Computed values

[DFT-r2SCAN] KSbO2 [C2/c]: electron effective mass = 0.65 m_e
[r2SCAN+rVV10] Pb1 Pd1 Th1 [P-62m]: average volume per atom = 24 A^3/atom
[DFT-PBE] In4 La1 Yb1 [P-6m2]: average volume per atom = 28 A^3/atom
[DFT-r2SCAN] spinel CuRh2S4 [Fd-3m]: line resistivity at 8 nm linewidth and 300 K (square cross-section, r2SCAN) = 226.9 μΩ·cm